Simulation summary

According to DFT-HSE06, the Zn–Zn complex ($\mathrm{Zn_{Si}}$–$\mathrm{Zn_{Si}}$) in silicon (Si) (charge +1, spin 1/2, about C2h symmetry, nucleus: Zn with 3 Si at 2.37 to 2.41 Å and 1 Zn at 2.77 Å, part of the defect, 2.37 Å from the atom with the most spin, mean of 2 alike) (remark: probably depends on the cell's size; sensitive to the k-mesh; the isotropic part lacks core polarization) has an a$_{iso}$(⁶⁷Zn) of -16.6 MHz and an axial hyperfine parameter b(⁶⁷Zn) (where A∥ = a + 2b) of 5.17 MHz.